Simulation summary

r²SCAN+rVV10 shifted to the HSE06 gap run on C4H2ClF6N3O (P-1) finished: direct-transition absorption onset at α = 1 × 10⁴ cm⁻¹ = 4.46 eV, calculated excess of the optical onset over the energy gap = 0.00 eV, direct-transition absorption onset at α = 10 × 10⁴ cm⁻¹ = 4.46 eV, coefficient of direct absorption for 589 nm light = 0.00 per μm, ideal solar conversion efficiency of a 0.5 micron thick PV cell without phonon-assisted absorption = 0.0 %